According to GGA-PBEsol, CsCl-type cobalt monosilicide in Pm-3m, no. 221 (under biaxial strain of -1.5% in the (001) plane) has a mean atomic volume of 10 Å³/atom.